DFT results

Crystal & System & Functional & Remark & Rh 3d5/2 core-electron binding energy (CEBE) from EF on a scale anchored to one measured line [eV] & Rh 3d5/2 core-level shift with respect to the substrate line [eV] & Initial-state contribution to the Rh 3d5/2 core-level shift relative to the substrate peak [eV] & Final-state relaxation term in BE(Rh 3d5/2) − BE(substrate Rh 3d5/2) [eV] \\
\hline
bare Rh(111) & surface Rh atom (bonded to 9 Rh, and to Al of the adsorbate; level with the adsorbate-free surface's top heavy atom) beside intact adsorbed AlMe2Cl, coverage 1.01 per nm² & r²SCAN ΔSCF on r²SCAN+rVV10 geometries & its lab check passed, but had no case like this; partly dissociated, with a bond stretched by over 18%; at best metastable, as a reacted form is lower & 306.83 & -0.39 & -0.54 & 0.15 \\